{"formula": "Cu2SnO2Te", "sg": "No. 44", "xc": "r²SCAN", "average DOS within approximately ±0.2 eV of the Fermi level [states/eV per atom]": 0.464}
{"formula": "MgGa2S4 (magnesium gallium sulfide)", "sg": "No. 160", "xc": "optB88-vdW", "remark": "doubtful", "mh* (harmonic average over directions) [m_0]": 0.874}
{"formula": "RhNiP", "sg": "P4/nmm", "xc": "r²SCAN", "C33 [GPa]": 450.6, "C44 [GPa]": 85.94, "polycrystalline Poisson's ratio ν (Hill average)": 0.334, "vL (polycrystal) [km/s]": 6.301, "polycrystalline shear wave velocity [km/s]": 3.148, "Debye characteristic temperature from elastic data [K]": 461.2}
{"formula": "Fe3Ni", "sg": "No. 10", "case": "-1% uniaxial strain along [100]", "xc": "GGA-PBEsol", "average DOS within approximately ±0.2 eV of the Fermi level [states/eV per atom]": 1.050, "average electron speed at the Fermi level [10⁵ m/s]": 2.663, "spin polarisation in the vicinity of the Fermi level [%]": -34.40, "largest atomic spin magnetic moment [Bohr magnetons]": 2.433, "total energy per atom referenced to zero strain [meV/atom]": 1.420, "uniaxial stress (tension positive) [GPa]": -3.565}